Calculated properties

ZrVAl (space group P4mm) was studied in DFT-r2SCAN, where its net spin moment equals 0.08 Bohr magnetons per atom.
Within DFT-r2SCAN, MnRhGa2 (space group P4/mmm) is found to have a net spin moment of 0.00 Bohr magnetons per atom.
Within r²SCAN+U, CsNa2CeI6 (space group R3) is found to have a net spin moment of 0.10 Bohr magnetons per atom.
Within r²SCAN+U, Ca3Cr2Si4O14 (space group C2/c) is found to have a net spin moment of 0.00 Bohr magnetons per atom.
Li2VWO6 (space group P1) was studied in r²SCAN+U, where its net spin moment equals 0.00 Bohr magnetons per atom.
K3TlNp2O9 (space group P-3m1) was studied in DFT-r2SCAN, where its net spin moment equals 0.00 Bohr magnetons per atom.
MnPd4Al (space group Cmmm) was studied in DFT-r2SCAN, where its net spin moment equals 0.00 Bohr magnetons per atom.
Y2Fe (space group C2/m) was studied in DFT-r2SCAN, where its net spin moment equals 0.00 Bohr magnetons per atom.
Pd3VTe4 (space group P-43m) was studied in r²SCAN+rVV10, where its net spin moment equals 0.20 Bohr magnetons per atom.
CsEuAt3 (space group Cmcm) was studied in r²SCAN+rVV10, where its net spin moment equals 0.00 Bohr magnetons per atom.
NaAgOsBr6 (space group P-31c) was studied in r²SCAN+rVV10, where its net spin moment equals 0.00 Bohr magnetons per atom.
La2RuGe2 (space group C2/m) was studied in DFT-r2SCAN, where its net spin moment equals 0.09 Bohr magnetons per atom.
Within r²SCAN+rVV10, Li2PuSnBr8 (space group P-1) is found to have a net spin moment of 0.00 Bohr magnetons per atom.
TaRhB (space group Cmcm) was studied in DFT-r2SCAN, where its net spin moment equals 0.04 Bohr magnetons per atom.
Within DFT-r2SCAN, RhPd12Au3 (space group P4/mmm) is found to have a net spin moment of 0.33 Bohr magnetons per atom.
jokokuite (MnSO4·5H2O) was studied in r²SCAN+U+rVV10, where its net spin moment equals 0.24 Bohr magnetons per atom.
Within DFT-r2SCAN, Rh4PdPt8 (space group C2/m) is found to have a net spin moment of 0.52 Bohr magnetons per atom.
Within DFT-r2SCAN, La5CoIn (space group P4/mmm) is found to have a net spin moment of 0.00 Bohr magnetons per atom.
Within r²SCAN+U, La4Mn6O19 (space group I23) is found to have a net spin moment of 0.55 Bohr magnetons per atom.
Ti5NbSb2 (space group P-4m2) was studied in DFT-r2SCAN, where its net spin moment equals 0.55 Bohr magnetons per atom.
Mg2TcGa3 (space group R-3m) was studied in DFT-r2SCAN, where its net spin moment equals 0.05 Bohr magnetons per atom.
Rb3MgNi2F9 (space group P-3m1) was studied in r²SCAN+U, where its net spin moment equals 0.00 Bohr magnetons per atom.
Within DFT-r2SCAN, NaLi4F6 (space group Cmcm) is found to have a net spin moment of 0.09 Bohr magnetons per atom.
Within DFT-r2SCAN, Zr10MnSb5 (space group I422) is found to have a net spin moment of 0.00 Bohr magnetons per atom.